DFT results

Calculations on moissanite-6H (SiC) (P63mc before relaxation) with GGA-PBEsol yield an E − EZB of -1.13 meV atom⁻¹.